Calculated properties

* monoclinic ZrO2 (space group P21/c), Os on Zr's site, net spin 1 μB at charge -1 and 0 μB at charge -2: HISS (remark: such values missed their lab check) relaxation energy (charge -1, from the geometry of charge -2) 1.23 eV, Huang Rhys factor (charge -1, from the geometry of charge -2) 35, effective phonon energy (charge -1, along the -1/-2 configuration coordinate) 30 meV, relaxation energy (charge -2, from the geometry of charge -1) 0.99 eV, Huang Rhys factor (charge -2, from the geometry of charge -1) 32, effective phonon energy (charge -2, along the -1/-2 configuration coordinate) 25 meV
* zinc blende Si0.5Ge0.5, vanadium interstitial, chemically ordered alloy, total spin moment of 3 μ_B in the +2 charge state and 4 μ_B in the +1 charge state: HISS (remark: such values missed their lab check) relaxation energy (charge +2, from the geometry of charge +1) 0.02 eV, Huang Rhys factor (charge +2, from the geometry of charge +1) 0.87, effective phonon energy (charge +2, along the +2/+1 configuration coordinate) 22 meV, relaxation energy (charge +1, from the geometry of charge +2) 0.02 eV, Huang Rhys factor (charge +1, from the geometry of charge +2) 0.86, effective phonon energy (charge +1, along the +2/+1 configuration coordinate) 22 meV
* monoclinic hafnium oxide, Rh_Hf center, net magnetization 1 μB (q = -2), 0 μB (q = -3), metastable geometry for q = -2: r2SCAN (remark: such values missed their lab check) relaxation energy (charge -2, from the geometry of charge -3) 0.88 eV, Huang Rhys factor (charge -2, from the geometry of charge -3) 27, effective phonon energy (charge -2, along the -2/-3 configuration coordinate) 26 meV, relaxation energy (charge -3, from the geometry of charge -2) 0.86 eV, Huang Rhys factor (charge -3, from the geometry of charge -2) 25, effective phonon energy (charge -3, along the -2/-3 configuration coordinate) 26 meV
* diamond cubic Si (space group Fd-3m), Sn on Si's site next to interstitial H, net spin 0 μB at charge +1 and 1 μB at charge 0, in a metastable form at charge +1: HISS (remark: one charge is never the lowest (negative U); such values missed their lab check) relaxation energy (charge +1, from the geometry of charge 0) 0.14 eV, Huang Rhys factor (charge +1, from the geometry of charge 0) 12, effective phonon energy (charge +1, along the +1/0 configuration coordinate) 12 meV, relaxation energy (charge 0, from the geometry of charge +1) 0.20 eV, Huang Rhys factor (charge 0, from the geometry of charge +1) 13, effective phonon energy (charge 0, along the +1/0 configuration coordinate) 15 meV